DFT results

Compound & System & Functional & Remark & Stretched Ni-C bond length in the TS geometry (bond breaking) [Å] & Magnitude of the imaginary frequency at the transition state in the rigid-slab approximation [cm^-1] & Total net Bader charge of the adsorbed species in the TS geometry [e] & ZPE correction to the forward barrier [eV] \\
\hline
the reaction Ni(CH2CHCH2)2* → Ni(CH2CHCH2)* + CH2CHCH2* on Ni/Si-terminated NiSi(111) precovered with 7.8 Ni per nm² & 1.16 nm² cell & rev-vdW-DF2 & the barrier may be far too high, as the path may not begin at the reactant's lowest pose & 2.24 & 73 & -0.65 & -0.06 \\